1. cubic Ge [#227], substitutional Bi on the Ge site at the 90° Shockley partial dislocation, Burgers vector 1/6⟨112⟩, line along ⟨110⟩, glide plane (111), core structure: glide set, with the double-period reconstruction, one defect per 16.1 Å of line: HSE06 on r2SCAN geometries (remark: the same calculation in r2SCAN missed its lab check in Si; an electronic state is unsure) binding energy to the dislocation (positive if they attract, charge +1) 0.36 eV
2. cubic BP [#216], substitutional N on the P site at the P-core 30° Shockley partial, Burgers vector 1/6⟨112⟩, line along ⟨110⟩, glide plane (111), core structure: glide set, with its core atoms paired along the line, one defect per 12.8 Å of line: r²SCAN (remark: this method missed its lab check in Si) binding energy to the dislocation (positive if they attract, charge 0) 0.73 eV
3. cubic GaP [#216], Ga-core undissociated 60° dislocation with Si on the P site,, Burgers vector 1/2⟨110⟩, line along ⟨110⟩, glide plane (111), core structure: glide set, with a 5/7 ring and a single period, one defect per 15.4 Å of line: dielectric-dependent r2SCAN hybrid on r2SCAN geometries (remark: the same calculation in r2SCAN missed its lab check in Si; includes the potential of a charged line, which depends on the cell) binding energy to the dislocation (positive if they attract, charge -1) 0.76 eV
4. cubic GaAs [#216], Ga-core undissociated 60° dislocation with Si on the As site,, Burgers vector 1/2⟨110⟩, line along ⟨110⟩, glide plane (111), core structure: glide set, with a 5/7 ring and a single period, one defect per 16.0 Å of line: HSE06 on r2SCAN geometries (remark: the same calculation in r2SCAN missed its lab check in Si; includes the potential of a charged line, which depends on the cell) binding energy to the dislocation (positive if they attract, charge -1) 0.40 eV
5. cubic Au [#225], Al_Au at the 60° 1/2⟨110⟩ dislocation, b = 1/2⟨110⟩, line direction ⟨110⟩, slip plane (111), defect spacing of 8.7 Å along the line: PBEsol (remark: the same calculation in r2SCAN missed its lab check in other metals) binding energy to the dislocation (positive if they attract) 0.17 eV
6. SiC [P63mc], C on Si's site at the threading edge (a-type) dislocation, 4H polytype, Burgers vector 1/3⟨11-20⟩, line along [0001], glide plane (1-100), lowest core structure found, one defect per 10.1 Å of line: r²SCAN (remark: this method missed its lab check in Si; the core shifts or is rebuilt, so it depends on the defects' spacing; may not be converged with the cell's size; a better reconstructed core would probably bind less) binding energy to the dislocation (positive if they attract, charge 0) 4.14 eV
7. ZnO [P63mc], Zn vacancy at the threading mixed (a+c) dislocation, Burgers vector 1/3⟨11-23⟩, line along [0001], glide plane (1-100), lowest core structure found, one defect per 10.4 Å of line: r²SCAN (remark: this method missed its lab check in Si; may not be converged with the cell's size) binding energy to the dislocation (positive if they attract, Fermi level at mid-gap, charge 0 at the core and -2 in the bulk) 2.06 eV, binding energy to the dislocation (positive if they attract, charge 0) 2.58 eV, binding energy to the dislocation (positive if they attract, charge -1) 2.24 eV, binding energy to the dislocation (positive if they attract, charge -2) 1.98 eV
8. cubic InP [#216], O_P substitutional defect in the P core of a 60° full dislocation, Burgers vector 1/2⟨110⟩, line along ⟨110⟩, glide plane (111), core structure: glide set, with a 5/7 ring and a single period, one defect per 16.7 Å of line: r²SCAN (remark: this method missed its lab check in Si; includes the potential of a charged line, which depends on the cell) binding energy to the dislocation (positive if they attract, Fermi level 0.53 eV above the valence band) 1.71 eV, binding energy to the dislocation (positive if they attract, Fermi level 0.89 eV above the valence band) 1.69 eV
9. hexagonal GaN [#186], Y replacing Ga at a screw-type threading dislocation with a c-type Burgers vector, b = [0001], line direction [0001], lowest-energy core found, one defect every 10.4 Å along the line: r²SCAN (remark: this method missed its lab check in Si) binding energy to the dislocation (positive if they attract, Fermi level 1.02 eV above the valence band) 1.56 eV, binding energy to the dislocation (positive if they attract, Fermi level 2.25 eV above the valence band) 1.56 eV
10. cubic Si [#227], Sn substituting for Si at the vacancy-type Frank partial dislocation, Burgers vector 1/3⟨111⟩, line along ⟨110⟩, fault plane (111), core structure: 5/7 ring, with every atom fourfold, one defect per 15.4 Å of line: r²SCAN (remark: this method missed its lab check) binding energy to the dislocation (positive if they attract, charge 0) 0.69 eV
11. cubic GaSb [#216], substitutional Te on the Sb site at the Sb-core 30° Shockley partial, Burgers vector 1/6⟨112⟩, line along ⟨110⟩, glide plane (111), core structure: glide set, with its core atoms paired along the line, one defect per 17.3 Å of line: r²SCAN (remark: this method missed its lab check in Si; includes the potential of a charged line, which depends on the cell) binding energy to the dislocation (positive if they attract, Fermi level at mid-gap, charge -1 at the core and +1 in the bulk) 0.42 eV, binding energy to the dislocation (positive if they attract, charge +1) -0.02 eV
12. cubic AlSb [#216], substitutional Cu on the Al site at the Al-core 30° Shockley partial, Burgers vector 1/6⟨112⟩, line along ⟨110⟩, glide plane (111), core structure: glide set, with its core atoms paired along the line, one defect per 17.5 Å of line: r²SCAN (remark: this method missed its lab check in Si) binding energy to the dislocation (positive if they attract, Fermi level 0.14 eV above the valence band) 1.11 eV, binding energy to the dislocation (positive if they attract, Fermi level 1 eV above the valence band) -0.11 eV